SCAN gives SrFe2C2 (No. 139) (remark: doubtful: it includes the strain energy of another functional's geometry) a formation energy of 0.0 eV/atom. PET-MAD-S 1.6+D3(BJ) (machine-learned potential) predicts that Al2S2Te (No. 12) has a formation energy of -1.0 eV/atom. r2SCAN meta-GGA predicts that In4PAsSb2 (No. 8) has a formation energy of -0.3 eV/atom. r2SCAN+SOC gives BaSr3Cu4Sb4 (No. 12) (remark: doubtful: it includes the strain energy of another functional's geometry) a formation energy of -0.8 eV/atom. SevenNet-l3i5 (machine-learned potential) predicts that KCuSe (Cmcm) has a formation energy of -0.7 eV/atom. r2SCAN+SOC predicts that BaAuInGe2 (I4mm) has a formation energy of -0.5 eV/atom. vdW-DF2 predicts that HgSnS2 (No. 123) has a formation energy of -0.3 eV/atom. HSE06 hybrid DFT predicts that Ag2Ni3Zn (P4/mmm) (remark: doubtful: it relaxed to a cell whose proportions differ from the given one's by over 8%) has a formation energy of 0.2 eV/atom. r2SCAN meta-GGA gives Fr2PbCl4 (No. 139) a formation energy of -1.9 eV/atom. optB88-vdW predicts that BaHfN2 (No. 129) has a formation energy of -1.7 eV/atom. BEEF-vdW predicts that Ti2Sn3S4Se6 (P3m1) has a formation energy of -0.7 eV/atom. TPSS gives ScVO4 (No. 63) (remark: doubtful: it includes the strain energy of another functional's geometry) a formation energy of -2.9 eV/atom. PBEsol+D3(BJ) gives CsRb2MgBr5 (Immm) (remark: doubtful: it includes the strain energy of another functional's geometry) a formation energy of -1.9 eV/atom. DFT-LDA gives K4Ga3BC4 (No. 44) (remark: doubtful: it includes the strain energy of another functional's geometry) a formation energy of 0.5 eV/atom. MACE-MPA-0 (machine-learned potential) gives Ti2W2GeSi (No. 99) a formation energy of -0.4 eV/atom. rVV10 gives RbKLiP (P63mc) (remark: doubtful: it relaxed to a cell whose proportions differ from the given one's by over 8%) a formation energy of -0.4 eV/atom. SevenNet-l3i5 (machine-learned potential) predicts that CuCd2As2O8 (No. 2) has a formation energy of -1.1 eV/atom. r2SCAN meta-GGA gives RuP4 (No. 20) a formation energy of -0.5 eV/atom. r2SCAN+SOC predicts that V6SnSb (No. 200) has a formation energy of -0.2 eV/atom. r2SCAN+rVV10 gives CaZrP (No. 129) a formation energy of -1.1 eV/atom. HSE06 hybrid DFT gives YAgOS (No. 166) a formation energy of -2.1 eV/atom. GGA-PBEsol gives Rh2CuInB (No. 123) a formation energy of -0.3 eV/atom. DFT-LDA gives Y2PtCu (No. 38) (remark: doubtful: it includes the strain energy of another functional's geometry) a formation energy of -0.8 eV/atom. r2SCAN meta-GGA gives LaPdGe (No. 109) a formation energy of -1.0 eV/atom.